RuHF4 on Ru(0001); optB88-vdW//rev-vdW-DF2 (remark: the same calculation in rev-vdW-DF2 missed its lab check); formation energy (against Ru(s), HF(g) and H2(g)): -0.60 eV
Al(CH3)3F adsorbed on Mo(110); r2SCAN+rVV10//rev-vdW-DF2 (remark: the same calculation in rev-vdW-DF2 missed its lab check; some starts fell apart, so it may be short-lived); formation energy (against Al(s), CH4(g), HF(g) and H2(g)): -1.23 eV